With HSE06, we obtain for the (001) face of C₄H₁₄Br₄N₂Pb (P1̄) (outermost layer a half-occupied layer of Pb, subsurface 2 Br, from the bulk band edges) a valence band maximum below the vacuum level of 5.60 eV.
With r2SCAN+rVV10, we obtain for the (110) face of Cu₂Ga₂Te₃Se (C2) (outermost layer Cu, subsurface Te and Cu, from the bulk band edges) a valence band maximum below the vacuum level of 4.74 eV.
With r²SCAN, we obtain for the (310) face of Ta₂MoO₆ (C2/m) (outermost layer O, subsurface O, TaO and Mo, from the bulk band edges) a valence band maximum below the vacuum level of 4.62 eV.
With r2SCAN+rVV10, we obtain for the (001) surface of LaAuSe2 (Pbcm) (ending in half a plane of AuSe over LaSe, from the bulk band edges) a valence band maximum below the vacuum level of 5.79 eV.
With r2SCAN+rVV10, we obtain for the (0001) face of gamma-indium monoselenide (R3m) (outermost layer Se, subsurface In, from the bulk band edges) a valence band maximum below the vacuum level of 5.50 eV.
Calculations on the (100) face of Cu₂ZnSiSe₂S₂ (C2) (outermost layer a half-occupied layer of Cu, subsurface SeS, from the bulk band edges) with r²SCAN yield a valence band maximum below the vacuum level of 4.71 eV.
Calculations on the (001) surface of CaB3O3(OH)5·H2O (P-1) (ending in H over H and O3H2, from the bulk band edges) with r2SCAN+rVV10 yield a valence band maximum below the vacuum level of 6.92 eV.
With HSE06, we obtain for the (111̄) face of Ca₃La₂Si₄ (P2₁/c) (outermost layer a half-occupied layer of Ca, subsurface La, from the bulk band edges) a valence band maximum below the vacuum level of 2.47 eV.
Calculations on the (023) face of GeNTe (C2/m) (outermost layer a half-occupied layer of Te, subsurface Ge, Ge, 2 Te and Ge, from the bulk band edges) with r2SCAN+rVV10 yield a valence band maximum below the vacuum level of 4.30 eV.
Calculations on the (100) face of C₁₆H₁₂CdCl₂N₄O₂ (C2/c) (outermost layer H, subsurface H and C, from the bulk band edges) with HSE06 yield a valence band maximum below the vacuum level of 6.38 eV.
Calculations on the (010) face of Zn₃WN₄ (Pmn2₁) (outermost layer Zn₂N₂, subsurface ZnWN, from the bulk band edges) with HSE06 yield a valence band maximum below the vacuum level of 6.18 eV.
Calculations on the (100) face of RbIn₃S₅ (P2/m) (outermost layer a half-occupied layer of S, subsurface S and InS, from the bulk band edges) with r2SCAN+rVV10 yield a valence band maximum below the vacuum level of 6.31 eV.
Calculations on the (010) face of Sr₂GeSe₂S₂ (Ama2) (outermost layer S, subsurface 2 Se, Ge, Sr, S and 2 Sr, from the bulk band edges) with r2SCAN+rVV10 yield a valence band maximum below the vacuum level of 8.06 eV.
With r²SCAN, we obtain for the (112̄0) face of SrTiSi₃O₉ (P6̄c2) (outermost layer O, subsurface a half-occupied layer of Si₂O₆, Si and 2 O, from the bulk band edges) a valence band maximum below the vacuum level of 9.68 eV.
With HSE06, we obtain for the (100) surface of MgZnS2 (P-4m2) (ending in ZnS over MgS, from the bulk band edges) a valence band maximum below the vacuum level of 7.29 eV.
With HSE06, we obtain for the (11̄1) face of C₃₀H₂₈CuN₈O₆S₂ (P1̄) (outermost layer H (out of C₂H₂), subsurface H (out of CH), O, a half-occupied layer of C₄H₆, H, C (out of CH), H, H₂N, C₂H (out of C₂H₂) and C, from the bulk band edges) a valence band maximum below the vacuum level of 6.35 eV.
Calculations on the (001) face of BaLaCuS₃ (Pnma) (outermost layer Ba, subsurface S, from the bulk band edges) with HSE06 yield a valence band maximum below the vacuum level of 3.29 eV.
Calculations on the (112) face of AgCu₂PS₄ (I4̄2m) (outermost layer 2 S, subsurface S, from the bulk band edges) with HSE06 yield a valence band maximum below the vacuum level of 6.27 eV.
Calculations on the (001) face of α-iodic acid (outermost layer O, subsurface I, from the bulk band edges) with r2SCAN+rVV10 yield a valence band maximum below the vacuum level of 7.97 eV.
With HSE06, we obtain for the (001) face of La₃SbO₇ (Cmcm) (outermost layer La₂O₃, subsurface 2 O, from the bulk band edges) a valence band maximum below the vacuum level of 4.91 eV.
Calculations on the (010) face of C₇H₈BNO₂ (P2₁2₁2₁) (outermost layer H (out of H₂N), subsurface 2 H (out of H₂O), C (out of CH), C₂H (out of C₃H₂), O, CH (out of C₃H₂), H (out of CH), 2 C, B, H, O (out of H₂O), HN (out of H₂N) and C, from the bulk band edges) with HSE06 yield a valence band maximum below the vacuum level of 6.43 eV.
With r2SCAN+U, we obtain for the (101̄) face of Bi₂InCrO₆ (P2₁/c) (outermost layer O, subsurface O, from the bulk band edges) a valence band maximum below the vacuum level of 4.96 eV.
With HSE06, we obtain for the (011) face of alpha-calcium borohydride (Fddd) (outermost layer H, subsurface B, 3 H and Ca, from the bulk band edges) a valence band maximum below the vacuum level of 8.91 eV.
Calculations on the (101) face of CsAgF₃ (I4/mcm) (outermost layer a half-occupied layer of F, subsurface a half-occupied layer of Ag, a half-occupied layer of F and CsF, from the bulk band edges) with HSE06 yield a valence band maximum below the vacuum level of 7.02 eV.
Calculations on the (100) face of CaCo₃(P₂O₇)₂ (P2₁/c) (outermost layer O (out of PO), subsurface a half-occupied layer of Ca, P (out of PO) and O, from the bulk band edges) with HSE06 yield a valence band maximum below the vacuum level of 7.82 eV.
Calculations on the (101̄1) face of Sr₃Se₂S (P3̄m1) (outermost layer a half-occupied layer of S, subsurface Sr, from the bulk band edges) with r2SCAN+rVV10 yield a valence band maximum below the vacuum level of 5.11 eV.
With r²SCAN, we obtain for the (102) face of Cu₂InAlS₄ (I4̄) (outermost layer Cu₂InAlS₃, subsurface S, from the bulk band edges) a valence band maximum below the vacuum level of 5.42 eV.
With r2SCAN+rVV10, we obtain for the (110) face of CsBrF (I4/mmm) (outermost layer CsBrF, subsurface CsBrF, from the bulk band edges) a valence band maximum below the vacuum level of 5.98 eV.
Calculations on the (010) surface of Sr2AgIrO6 (P-1) (ending in O over O and O, from the bulk band edges) with r²SCAN yield a valence band maximum below the vacuum level of 5.37 eV.
Calculations on the (010) face of Ba₂TaN₃ (C2/c) (outermost layer 2 Ba, subsurface 2 N, 2 Ba and 2 N, from the bulk band edges) with r²SCAN yield a valence band maximum below the vacuum level of 2.32 eV.
With r2SCAN+rVV10, we obtain for the (100) face of CuAlSe₂ (copper aluminum diselenide) (P4₂/m) (outermost layer a half-occupied layer of Cu, subsurface Se, from the bulk band edges) a valence band maximum below the vacuum level of 5.80 eV.
Calculations on the (011) face of SrGa₂S₄ (strontium thiogallate) (Fddd) (outermost layer S, subsurface 3 S, from the bulk band edges) with r²SCAN yield a valence band maximum below the vacuum level of 6.79 eV.